| Formula | Space group | System | Method | Effective mass of electrons [m0] |
|---|---|---|---|---|
| Ca1 O2 Sr1 | R$\bar{3}$m, rhombohedral | m/n superlattice, m = 1, n = 1 | hybrid DFT (HSE06) | 0.52 |